Computed values

## InP (F-43m, #216), ordered substitutional alloy with Sb occupying 1/8 of the P sites, neutral In8P7Sb cell of symmetry F-43m, in tension along [111], other stresses relaxed
r²SCAN results
σ<sub>true</sub> (tension, ε = 1%): 1.04 GPa
σ<sub>true</sub> (tension, ε = 2.5%): 2.57 GPa
σ<sub>true</sub> (tension, ε = 5%): 5.04 GPa
σ<sub>true</sub> (tension, ε = 7.5%): 7.25 GPa
σ<sub>true</sub> (tension, ε = 10%): 9.15 GPa
σ<sub>true</sub> (tension, ε = 12.5%): 10.5 GPa

## a-In–Ga–Zn–O with cation ratio In:Ga:Zn = 1:3:6, Ga atom (with a share of the trapped electrons; neighbours O at 1.90, 1.94 and 1.99 Å; nearest metal Zn at 2.47 Å; 1.79 Å from the defect) at an O vacancy holding one H (charge -1; as H on metal; the missing O was bonded to 1 Ga and 3 Zn; nearest metals Zn at 1.7 Å, Ga at 1.8 Å, Zn at 2.1 Å, Zn at 2.1 Å and Ga at 3.4 Å)
HSE06 on r2SCAN geometries results
remark: such values missed their lab check; a learned potential made the glass; it may ionize in a larger cell; metals trap two of the electrons, and in HSE06 such forms are almost never as stable as charge +1
⁷¹Ga C_Q: -24.6 MHz
asymmetry parameter η of the electric field gradient tensor: 0.54

## HfC (Fm-3m, #225), Ru substituting for Hf
optB86b-vdW on r2SCAN geometries results
remark: not checked against measurements
heat of solution of ruthenium (references: bulk Ru and bulk Hf): 4.17 eV

## B on Si's site with added H near the interface of Si4O5N2 on Si(001), 7.7 Å into the Si from interface 1
r²SCAN results
remark: one site in one model; not checked against measurements
reaction energy ΔE for passivation with a reservoir of H<sub>2</sub> molecules (Fermi level in the middle of the silicon band gap, negative when exothermic): 0.50 eV

## gaseous IrH2, name: iridium dihydride
binary-encounter-Bethe (BEB) theory on G0W0 levels//ωB97X-D3(BJ) results
remark: not checked against measurements
σ<sub>ion</sub> (total, electron impact, 10 eV): 0.413 Å²
σ<sub>ion</sub> (total, electron impact, 12 eV): 1.28 Å²
σ<sub>ion</sub> (total, electron impact, 15 eV): 2.83 Å²
σ<sub>ion</sub> (total, electron impact, 20 eV): 4.94 Å²
σ<sub>ion</sub> (total, electron impact, 30 eV): 7.29 Å²
σ<sub>ion</sub> (total, electron impact, 50 eV): 8.78 Å²

## the gas-phase abstraction Ru(CH3)Cp(CO)2 + CH3 → Ru(CH2)Cp(CO)2 + CH4
ωB97M-V//ωB97X-D3(BJ) results
remark: this method missed its lab check on activation energies
298 K activation enthalpy for the doublet channel measured from the separated-reactant asymptote: 44.2 kJ/mol

## TaN (P-62m, #189), Ge hopping between interstitial positions
PBEsol on r2SCAN geometries results
remark: not checked against measurements; may not be converged with the cell's size
dissolution energy of Ge at the rate-limiting saddle point (reference: bulk germanium): 11.32 eV

## Ti(NMe2)4 adsorbed on bare Pd(111), coverage 0.95 per nm², intact
rev-vdW-DF2 results
remark: the same calculation in r2SCAN+rVV10 missed its lab check
binding energy to the surface (negative if bound): -2.55 eV